Computed values

Formula  Symmetry  Theory  Result
Pt2Mn4YGe2  I4/mmm  r²SCAN+rVV10  heat of formation -0.63 eV atom⁻¹
ilmenite-type CuVO3  R-3  r2SCAN meta-GGA  D_calc 5.47 g/cm3; energy above the lowest-energy combination of other phases -3 meV/atom; atomisation energy per atom 5.33 eV atom⁻¹